Simulation summary

Ni2P2Sc [I4/mmm], neutral Ni-on-Sc antisite defect (Ni_{Sc}), 25-atom cell by DFT-HSE06 → density of electronic states g(E) within roughly 0.4 eV on either side of the Fermi level 0.285 states/eV per atom
V15W [Cmmm], Ti incorporated on the vanadium sublattice (Ti_{V}) (site 4 of 7), 3.33% Ti by r²SCAN+D3(BJ)-ATM+SOC → density of electronic states g(E) within roughly 0.4 eV on either side of the Fermi level 1.528 states/eV per atom
Ni6Ta7 [R-3m], W incorporated on the Ta sublattice (W_{Ta}) (15-fold site), 1 in 28 by DFT-PBEsol → density of electronic states g(E) within roughly 0.4 eV on either side of the Fermi level 0.921 states/eV per atom
IrCoNi2Al4 [I4mm], neutral Al-on-Ir antisite, 32-atom cell by SCAN → density of electronic states g(E) within roughly 0.4 eV on either side of the Fermi level 0.455 states/eV per atom
Al6Co5Ru [Cmmm], Ni incorporated on the Co sublattice (Ni_{Co}) (site 3 of 3), 20% Ni by DFT-r2SCAN → density of electronic states g(E) within roughly 0.4 eV on either side of the Fermi level 0.386 states/eV per atom
Pd5Cu2Sb [Fmmm], Zn substituting for Cu, 1 in 8 by DFT (LDA) → density of electronic states g(E) within roughly 0.4 eV on either side of the Fermi level 0.499 states/eV per atom
Sn2SeSTe2 [Pm] by HSEsol → density of electronic states g(E) within roughly 0.4 eV on either side of the Fermi level 0.174 states/eV per atom
Fe15Si [Pm-3m], neutral Si-on-Fe antisite (site 1 of 4), 32-atom cell by WC → density of electronic states g(E) within roughly 0.4 eV on either side of the Fermi level 0.976 states/eV per atom, spin polarisation in the vicinity of the Fermi level 2.33 %, total magnetization of the cell 60.87 μ_B, maximum local spin moment 2.313 μ_B
AlCaCuZn [R3m], neutral Ca-on-Al antisite defect (Ca_{Al}), 32-atom cell by DFT (LDA) → density of electronic states g(E) within roughly 0.4 eV on either side of the Fermi level 0.438 states/eV per atom
Al3Ni2Pt [P4/mmm], Pb incorporated on the Al sublattice (Pb_{Al}) (14-fold site), 1 in 12 by HISS → density of electronic states g(E) within roughly 0.4 eV on either side of the Fermi level 0.257 states/eV per atom
CGe3Si4 [P-4m2] by DFT-r2SCAN → density of electronic states g(E) within roughly 0.4 eV on either side of the Fermi level 0.060 states/eV per atom
C3GeSn4 [Cm] by DFT-PBEsol → density of electronic states g(E) within roughly 0.4 eV on either side of the Fermi level 0.219 states/eV per atom
La2Pd3Sn4Zn [C222], Ag incorporated on the Pd sublattice (Ag_{Pd}) (5-fold site), 1 in 9 by DFT-r2SCAN → density of electronic states g(E) within roughly 0.4 eV on either side of the Fermi level 0.411 states/eV per atom
Nb6RhW [Pm-3] by DFT-r2SCAN → density of electronic states g(E) within roughly 0.4 eV on either side of the Fermi level 0.942 states/eV per atom
Nb3W13 [Amm2] by DFT-r2SCAN → density of electronic states g(E) within roughly 0.4 eV on either side of the Fermi level 0.383 states/eV per atom
Ag8AuIn3 [P3m1], Ni incorporated on the Ag sublattice (Ni_{Ag}) (site 7 of 8), 1 in 32 by DFT-r2SCAN → density of electronic states g(E) within roughly 0.4 eV on either side of the Fermi level 0.282 states/eV per atom
HfTe6VZr [R3] by rVV10 → density of electronic states g(E) within roughly 0.4 eV on either side of the Fermi level 0.518 states/eV per atom, spin polarisation in the vicinity of the Fermi level 52.80 %, maximum local spin moment 1.698 μ_B
RhSb2Zr6 [P31m], neutral missing Sb atom (v_{Sb}), 27-atom cell by r²SCAN+SOC → density of electronic states g(E) within roughly 0.4 eV on either side of the Fermi level 0.900 states/eV per atom
AgGa3Sr2Zn4 [P-4m2], neutral Zn self-interstitial (Zn_{i}), 30-atom cell by DFT-r2SCAN → density of electronic states g(E) within roughly 0.4 eV on either side of the Fermi level 0.384 states/eV per atom
Cu2GeTi [P4/mmm], neutral Cu-on-Ti antisite defect (Cu_{Ti}), 32-atom cell by DFT-r2SCAN → density of electronic states g(E) within roughly 0.4 eV on either side of the Fermi level 0.519 states/eV per atom
TiTaNb6 [Amm2], neutral H interstitial, 32-atom cell by DFT-r2SCAN → density of electronic states g(E) within roughly 0.4 eV on either side of the Fermi level 1.302 states/eV per atom
CrPt12Pd3 [P4/mmm], Fe substituting for Pt (site 2 of 5), 8.33% Fe by PBEsol+SOC → density of electronic states g(E) within roughly 0.4 eV on either side of the Fermi level 1.165 states/eV per atom, total magnetization of the cell 7.359 μ_B, maximum local spin moment 3.210 μ_B, magnitude of the largest atomic orbital magnetic moment 0.213 μ_B
ordered Ge2.5Si1.5C3 [Cm], As incorporated on the Si sublattice (As_{Si}) (site 3 of 3), 1 in 9 by DFT-PBEsol → density of electronic states g(E) within roughly 0.4 eV on either side of the Fermi level 0.146 states/eV per atom
AsRhZr [P31m], neutral Rh-on-Zr antisite defect (Rh_{Zr}), 27-atom cell by DFT-r2SCAN → density of electronic states g(E) within roughly 0.4 eV on either side of the Fermi level 0.520 states/eV per atom